First-principles data

## Cd3Zn2S5, (100) film, about 8 Å thick ({110} on the underlying cubic axes), with Se for the outermost S
r²SCAN results
electron affinity: 3.84 eV

## titanium tin platinum selenide TiSnPtSe6 (P312, trigonal), freestanding sheet, 1 layer
rVV10 results
ionization energy: 5.75 eV

## Ti12AgIn3 intermetallic (P4/mmm, tetragonal), Ag_In^0 (site 2 of 2), 32-atom cell, from the pure elements
r2SCAN+D3(BJ) results
formation energy: 1.12 eV

## Ti8Ta6Al intermetallic (R-3, rhombohedral)
r²SCAN results
density of states within about 0.4 eV of the Fermi level: 1.188 states/eV per atom

## (11-20) BrCsF6 surface (R-3m, rhombohedral), 11.5 Å film
r2SCAN-L results
remark: doubtful: it includes the strain energy of another functional's geometry
surface energy: 0.12 J/m2

## In4Sb3P (P-43m)
r²SCAN results
shear modulus (Hill average): 23.89 GPa
Young's modulus (Hill average): 61.40 GPa
energy of mixing from InP and InSb in the F-43m structure: 37.28 meV/atom
Poisson's ratio (Hill average): 0.285
Vickers hardness (empirical estimate): 3.608 GPa
longitudinal speed of sound in a polycrystal: 3.822 km/s

## CsCl-type InRh, Ga_In, 1 in 16
r2SCAN+SOC results
density of states within about 0.4 eV of the Fermi level: 0.483 states/eV per atom

## SiGe (Cmc21), Bi substituting for Ge (next to 3 Ge and 1 Si), 1 in 18
OFR2 results
remark: doubtful: it includes the strain energy of another functional's geometry
substitution energy: 1.24 eV

## AgCu3 intermetallic (C2/m, monoclinic), Pd_Cu (next to 4 Ag and 8 Cu), 5.56% Pd
r²SCAN results
lattice constant a: 8.700 Å
lattice constant b: 2.682 Å
lattice constant c: 4.613 Å
mean distance from the doped site to its 12 nearest neighbours: 2.665 Å
change in volume per atom: 1.338 %

## tin telluride SnTe (P-3m1, trigonal)
HSE06 results
density of states within about 0.4 eV of the Fermi level: 0.146 states/eV per atom

## TaRu2Ge (I4/mmm), (100) surface, 8.3 Å film
HSE06 results
work function: 4.64 eV

## lutetium niobium silicide LuNbSi (P4/nmm, tetragonal)
PBEsol results
volume: 19.2 Å³/atom

## GdMn2Si2 (I4/mmm), (100) surface, 7.7 Å film
SOGGA results
net magnetic moment: 2.21 μB/atom

## scandium copper tin sulfide ScCuSnS3 (Cmc21, orthorhombic), V_S^0 (next to 1 Cu, 2 Sc and 1 Sn), 36-atom cell, from the pure elements
r²SCAN results
formation energy: 3.20 eV

## indium sulfide In2S3 (Fddd, orthorhombic), (0 1 0) surface plane, 5.4 Å film
HSE06 results
surface energy: 0.11 J/m2

## LaScTl2Se4 (P2/m)
r²SCAN results
lattice constant a: 7.274 Å
lattice constant b: 4.189 Å
lattice constant c: 8.058 Å

## Pt6Ni5Al intermetallic (C2/m, monoclinic)
PBEsol results
net magnetic moment: 0.35 μB/atom

## hafnium vanadium tantalum silicide HfVTa4Si4 (P4/m, tetragonal)
MACE-MPA-0 (machine-learned potential) results
formation energy: -0.57 eV/atom

## Sr3Au9Ag2 (C2/m), neutral Sr vacancy (16-fold site), 28-atom cell, from the pure elements
MACE-MPA-0 (machine-learned potential) results
formation energy: 3.39 eV

## hafnium niobium carbide HfNb5C4 (C2/m, monoclinic), (1 0 0) surface plane, 6.6 Å film
r2SCAN+SOC results
remark: doubtful
density of states within about 0.2 eV of the Fermi level: 0.853 states/eV per atom

## Au7Ag6 intermetallic (R-3m, rhombohedral), (10-11) surface plane, 9.3 Å film
r²SCAN results
work function: 4.57 eV

## SrAg2Al2 (P4/nmm)
r²SCAN results
volume: 22.0 Å³/atom

## VAu3 intermetallic (Pmmn, orthorhombic)
PBEsol results
lattice constant a: 4.650 Å
lattice constant b: 5.821 Å
lattice constant c: 4.817 Å

## CdBi2PbO6 (R3), H substituting for O (site 1 of 2), 1 in 24
HSE06 results
remark: doubtful: the cells may differ in a second way, such as a distortion that only some of them made, so their differences needn't come from the stated change
substitution energy: 2.71 eV

## Y2Cu2Ga intermetallic (Cmmm, orthorhombic), (1 1 0) surface plane, 11.6 Å film
SG4 results
density of states within about 0.2 eV of the Fermi level: 0.699 states/eV per atom

## AgNCO (P21/m)
PBE0-1/3 results
theoretical widest gap near the Fermi level: 5.928 eV
theoretical gap between filled and empty levels: 5.928 eV

## barium strontium copper germanide BaSrCuGe, film with its surfaces parallel to the (11-20) planes, about 9 Å thick (on the ordered crystal's own axes), with Li for the outermost Ba
r²SCAN results
density of states within about 0.2 eV of the Fermi level: 0.418 states/eV per atom
spin polarisation near the Fermi level: -2.55 %
largest spin moment on one atom: 0.038 μB

## TiTa6W (Pm-3), Mn substituting for Ti, 1 in 4
PBEsol results
density of states within about 0.4 eV of the Fermi level: 1.034 states/eV per atom
spin polarisation near the Fermi level: -0.98 %
net spin moment of the cell: 2.741 μB
largest spin moment on one atom: 2.169 μB

## C7NTa4Ti4 (I-42m, tetragonal), middle pair
r²SCAN results
shortest distance between the two N atoms: 4.335 Å

## Y2CrMoCSi2 (Cm), (010) surface, 9.3 Å film
HSE06 results
remark: doubtful: it includes the strain energy of another functional's geometry
surface energy: 2.19 J/m2

## Mg6Ir2Ag (P-3m1), Al substituting for Mg (next to 4 Ir and 10 Mg), 1 in 24
r2SCAN+SOC results
remark: doubtful: it includes the strain energy of another functional's geometry
substitution energy: -0.31 eV

## V3Mo3Sb2 (R32)
PET-OMAD-S (machine-learned potential) results
bulk modulus: 204 GPa